First-principles data

An ordered monolayer of the amine C18H39N (R-NH2 → RNH2*, R = octadecyl) on bare (111)-oriented palladium surface (packing density 4.36 molecules/nm², 2 per supercell) was studied in rev-vdW-DF2 (remark: this kind of calculation missed its lab check; r2SCAN+rVV10's magnetism here may be an artefact; such changes were mostly too negative), where its work function shift relative to the uncoated surface equals -2.98 eV.
The band of the bend of IrH bonded to 9 Ir (2 modes per cell) at the reacting site before the step Cl* + H* → HCl (earlier: HCl dissociates at a bond to H) on Ir(111) with no preadsorbed species (slab model with a cell area of 1.0 nm²) was studied in PBEsol (remark: not checked against measurements), where its IR intensity per cell with the field normal to the surface equals 0.1 km/mol.
Within binary-encounter-Bethe (BEB) theory on G0W0 levels//ωB97X-D3(BJ), gaseous Mg(iPr-amd) (name: (N,N'-diisopropylacetamidinato)magnesium) (remark: not checked against measurements) is found to have an electron energy E_max at peak ionization cross section of 69 eV.
A surface O atom (bonded to 2 Ta, and to Ti of the adsorbate; 2.6 Å below the adsorbate-free surface's top heavy atom) beside the adsorbed product of the step O-H* + Ti(OiPr)4 → O-Ti(OiPr)3* + iPrOH on a-Ta2O5 (4.7 OH/nm²) (adsorbed at an areal density of 0.79/nm²) was studied in HSE06 ΔSCF on r2SCAN+rVV10 geometries (remark: its lab check passed, but had no case like this; one small patch, and a learned potential made the glass; the surface is metastable, as it has a lower form; the product may have lower forms), where its binding energy Eb of the oxygen 1s level with respect to the vacuum level of the surface without adsorbates (calibrated to one measured line) equals 535.62 eV and its O 1s CLS relative to the substrate component equals 0.30 eV.